Simulation summary

Zr2Nb2C3 in C2/m, (101) surface by r²SCAN -> surface energy γ 2.1 J m-2
Na$_{6}$Sr$_{18}$MgRu$_{5}$O$_{36}$ in P$\bar{3}$ by r²SCAN -> heat of formation -2.4 eV/atom
CdAl$_{4}$As$_{4}$S in Pmn2$_{1}$ by HSE -> net magnetic moment μ 0.0 Bohr magnetons per atom
Sb$_{3}$AsSe$_{6}$ in R3 by r²SCAN -> heat of formation -0.2 eV/atom
Li$_{2}$Mn$_{2}$C$_{12}$O$_{12}$·2H$_{2}$O in P2$_{1}$/c by r²SCAN -> bulk modulus B$_{0}$ 42 GPa
BaAu$_{2}$As$_{4}$ (barium gold arsenide) in Fddd, (0 0 1)-oriented surface by r²SCAN+rVV10 -> IP 2.8 eV
Bi$_{2}$Ge$_{3}$O$_{9}$ in P6$_{3}$/m, substitutional phosphorus impurity at the oxygen site by r²SCAN, against HSE06's band edges -> peak emission energy E$_{em}$ of the defect 1.76 eV, classical capture barrier 1.12 eV
MoS$_{2}$ (molybdenum sulfide) in P6$_{3}$/mmc, substitutional arsenic impurity at the sulfur site by the study of a defect (r²SCAN+rVV10, against HSE06's band edges) -> defect formation energy (DFE) with E$_{F}$ at the center of the band gap, under defect-favoring growth conditions 0.32 eV